| compound | space group | case | theory | remark | result |
|---|---|---|---|---|---|
| shorted FeCAP made of (001)-oriented Pca21 HfO₂ and (111)-oriented, titanium-terminated TiN electrodes | - | 8 cation planes thick, rock-salt TiN strained to fit the film, abrupt single-domain model, polarization counted from cubic fluorite, with 1 O removed for each outermost cation at its top interface, polarized toward the top interface | PBEsol with a finer k-mesh on r2SCAN+rVV10 geometries | the same calculation in HSE06 missed its lab check; electrons in the film probably pin an interface's barrier | electron SBH at the interface on the tail side of the polarization vector 0.88 eV; Schottky barrier for electrons Φ_Bn (P toward the contact) 0.33 eV; hole Schottky barrier height with polarization pointing away from the interface 3.47 eV; Schottky barrier for holes Φ_Bp (P toward the contact) 4.02 eV |
| ordered Hf₀.₅Zr₀.₅O₂ | #7 | N_O-Si_Hf pair, polar orthorhombic phase, Hf and Zr in alternate (001) planes, charge +2, spin 1/2, on the O site with 2 Hf and 2 Zr at a mean 2.19 Å, about C1 symmetry, nucleus: O with 1 Hf at 2.05 Å and 2 Zr at 2.05 to 2.13 Å, 2.87 Å from the atom with the most spin | r2SCAN on HSE06 geometries | in a test radical the isotropic part was over 25% off the all-electron value | isotropic part of the ¹⁷O hyperfine tensor -3.56 MHz; ¹⁷O dipolar hyperfine coupling T (A∥ = a_iso + 2T) -1.34 MHz |
| α-cristobalite SiO2(101) with 4.9 single silanols per nm² | - | reaction O-H* + GeF4 → O-GeF3* + HF (first ligand exchange), 1.63 nm² cell | r2SCAN+rVV10 | - | highest occupied orbital energy E_HOMO of the unreacted slab (vacuum level at zero) -8.31 eV; position of the initial slab's lowest empty electronic state relative to E_vac -1.60 eV; vacuum-referenced highest occupied level of the reacted slab once any volatile product has desorbed -8.32 eV; slab ε_LUMO referenced to the vacuum level (after the step, any evolved gas removed) -2.73 eV |
| the reaction SiCl* → Cl* + Si* on Ni-terminated δ-Ni2Si(100) (axes b < a < c) precovered with 3.8 SiCl per nm² | - | 1.05 nm² cell | harmonic transition-state theory on rev-vdW-DF2 | this method missed its lab check on clean surfaces' barriers | log10 k_fwd (s⁻¹) at 200 °C 5.9; log10 k_fwd (s⁻¹) at 300 °C 7.0; log10 k_fwd (s⁻¹) at 400 °C 7.9; log10(k_rev/s⁻¹) at 300 °C, per site at unit coverages 8.3 |
| adsorbed O₃ on bare Ag(111) | - | coverage 0.87 per nm², intact | rev-vdW-DF2 | the same calculation in r2SCAN+rVV10 missed its lab check | binding energy to the surface (negative if bound) -1.68 eV |
| monoclinic ZrO2 | P21/c | C on O's site next to Sr on Zr's site, charge +1, spin 1/2, on the O site with 3 Zr at a mean 2.09 Å, about C1 symmetry, nucleus: Zr with 6 O at 2.00 to 2.30 Å and 1 C at 2.43 Å, 2.43 Å from the atom with the most spin | HSE06 | this charge is never the stable one; the isotropic part is numerically unsure by about 3 MHz; the isotropic part lacks core polarization | ⁹¹Zr Fermi contact term A_iso -26.1 MHz |
| H-terminated GaN(0001) apart from the reaction site | - | reaction SiH3* + H* → SiH4(g) (recombinative desorption) at two neighbouring top atoms (Ga-SiH3 and Ga-H), H on three top atoms in four, 1.05 nm² cell | HSE06-D3(BJ)//r2SCAN+rVV10 | r2SCAN+rVV10 missed its lab check on barriers; a higher saddle may lie on the way; the saddle covers only a later part of the step; the saddle covers only part of the step; the surface rearranged as it relaxed | reverse activation energy from the adsorbed products 0.20 eV |
| monoclinic HfO2 | P21/c | S on O's site next to Ti on Hf's site, charge -1, spin 1/2, on the O site with 3 Hf at a mean 2.08 Å, about C1 symmetry | r2SCAN on HSE06 geometries | - | summed spin population Σρ(Hf) 0.04 electrons; summed spin population Σρ(O) 0.08 electrons; summed spin population Σρ(S) 0.01 electrons; summed spin population Σρ(Ti) 0.86 electrons |